Calculated properties

Crystal	Symmetry	System	Functional	Mean density of states in a window of roughly ±0.4 eV centred on EF [states/eV per atom]
cubic LuCu5	-	Pt-for-Cu substitution (Pt_Cu) (6-fold site), sublattice concentration 1/20	DFT-PBEsol	0.453
rhombohedral TaSiC2	R3m, no. 160	-	DFT-PBE	0.331
hexagonal SrLiSn	P63/mmc, no. 194	-	PBE+D3	0.218
monoclinic PtPdS4	P2/m, no. 10	Sb-for-Pt substitution (Sb_Pt), sublattice concentration 1/4	rev-vdW-DF2	0.275